Chlorine trapped by the aluminum vacancy in intermetallic Ru2Al3 [I4/mmm, tetragonal] (most stable Al vacancy site, Cl with 4 Ru and 5 Al neighbors) was studied in DFT-r2SCAN, where its minimum Cl-Ru distance equals 2.33 angstrom, its minimum Cl-Al distance equals 2.70 angstrom and its distance from Cl to the nearest ideal Al lattice site (vacant) equals 0.25 angstrom. Within DFT-r2SCAN, Cl at the asymmetric 70° grain boundary (10 -6 -4 1)/(8 -6 -2 -9) in hcp Ru (lowest arrangement found, 1.99 solute atoms per nm²) (remark: the solute changed the boundary's structure) is found to have a minimum Cl-Ru distance of 2.27 angstrom, a mean net atomic charge of the Cl solutes from Bader analysis of -0.52 e and a Voronoi volume averaged over the chlorine impurity atoms of 16.9 Å^3. Within DFT-r2SCAN, substitutional Cl on Al sites at the Σ3 (112)[1-10] STGB in CsCl-structured RuAl (segregant areal density 2.29 nm^-2) is found to have a minimum Cl-Ru distance of 2.32 angstrom, a minimum Cl-Al distance of 2.83 angstrom, a q_Bader(Cl solute) of -0.56 e and a change in grain boundary normal expansion with respect to the clean boundary of 0.04 angstrom.